{"compound": "Q³ α-cristobalite SiO2(101) surface (4.9 SiOH nm⁻²)", "system": "band of the antisymmetric C-H stretch of CH3 bonded to O (4 modes per cell) at the reacting site after the step O-Hf(OMe)3* + H2S → O-Hf(OMe)2(SH)* + MeOH (earlier: Hf(OMe)4 monomer binds at O-H and loses OMe as MeOH), cell covering 1.6 square nanometres", "method": "DFT (PBEsol)", "remark": "such values missed their lab check in r2SCAN+rVV10; the product may have lower forms", "harmonic wavenumber (intensity-weighted mean) [cm-1]": 2990}
{"compound": "OH-terminated amorphous InGaZnO4 (6.9 OH nm⁻²)", "system": "band of the bend of OH bonded to two Zn (the lower in wavenumber of 2 such; one mode per cell) at the reacting site after the step O-H* + O-AlMe2* → (O)2AlMe* + CH4 (earlier: AlMe3 monomer binds at O-H and loses Me as CH4), cell covering 1.2 square nanometres", "method": "r2SCAN+rVV10", "remark": "such values missed their lab check in r2SCAN+rVV10; one small patch, and a learned potential made the glass; noisy force constants; the product may have lower forms", "harmonic wavenumber [cm-1]": 696, "harmonic wavenumber with D in place of H [cm-1]": 506}
{"compound": "hydrogen-terminated Si(001) 2×1 surface", "system": "band of the bend of SiH bonded to two Si and Sn (mixed with the bend of SiH bonded to three Si; the higher in wavenumber of 2 such; one mode per cell) at the reacting site before the step H* + H* → H2(g) (at neighbouring atoms of two dimers in one row (Si-H and Sn-H)), cell covering 2.4 square nanometres", "method": "DFT (PBEsol)", "harmonic wavenumber [cm-1]": 591}
{"compound": "zinc blende GaAs", "system": "nearest-neighbor B_{Ga}–V_{Ga} pair, charge -1, Cs symmetry, local vibrational mode: the highest of 3, mainly a stretch of As-B", "method": "PBEsol at r2SCAN's lattice", "harmonic wavenumber (64-site cell, one k-point) [cm-1]": 508}
{"compound": "monoclinic HfO2", "system": "nearest-neighbor Si_{Hf}–Ta_{Hf} pair, charge 0, C1 symmetry, local vibrational mode: the highest of 2, mainly a stretch of O-Si", "method": "DFT (r2SCAN)", "remark": "its lab check passed, but had no case like this", "harmonic wavenumber [cm-1]": 870, "harmonic wavenumber (³⁰Si in place of ²⁸Si at the defect's Si) [cm-1]": 866, "harmonic wavenumber (¹⁸O in place of ¹⁶O at an O 1.67 Å from the defect's Si) [cm-1]": 837}
{"compound": "bare Ru(0001) surface", "system": "band of the bend of CH bonded to two C and Ru (mixed with the C-C stretch of CH bonded to two C and Ru; the 4th highest in wavenumber of 7 such; one mode per cell) at the reacting site after the step C5H5* → C5H4* + H* (earlier: Cp is adsorbed alone), cell covering 1.0 square nanometres", "method": "r2SCAN+rVV10", "remark": "such values missed their lab check in r2SCAN+rVV10; the product may have lower forms", "harmonic wavenumber [cm-1]": 962}
{"compound": "hydroxylated α-Al2O3(0001), with 15.3 bridging OH per nm²", "system": "band of the bend of OH bonded to two Al and Hf (the higher in wavenumber of 2 such; 2 modes per cell) at the reacting site before the step O-H* + O-Hf(OH)3* → (O)2Hf(OH)2* + H2O (earlier: HfCl4 binds at O-H and loses Cl as HCl, then H2O replaces the grafted group's Cl with OH, releasing HCl (three times)), 1.4 nm² cell", "method": "r2SCAN+rVV10", "remark": "such values missed their lab check in r2SCAN+rVV10", "harmonic wavenumber (intensity-weighted mean) [cm-1]": 1081, "harmonic wavenumber with D in place of H [cm-1]": 810}
{"compound": "beta-SiC", "system": "nearest-neighbor B_{Si}–C_{Si} pair, 3C polytype, charge 0, Cs symmetry, local vibrational mode: the 5th highest of 6, in a phonon gap", "method": "DFT (r2SCAN)", "remark": "its lab check passed, but had no case like this", "harmonic wavenumber [cm-1]": 681, "harmonic wavenumber (¹³C in place of ¹²C at the defect's C) [cm-1]": 678}